Simulation summary

* free-standing (011) slab of polar orthorhombic (Pca21) Hf0.5Zr0.5O2 with 8 cation layers, polar axis c, Hf and Zr in alternate planes, at -1.5% biaxial strain, bare: r2SCAN+rVV10 (remark: not checked against measurements; it may have no barrier to the lower form; only metastable) CN_eff (cation layer 7 from the polarization's positive face) 6.2, CN_eff (cation layer 8 from the polarization's positive face) 5.3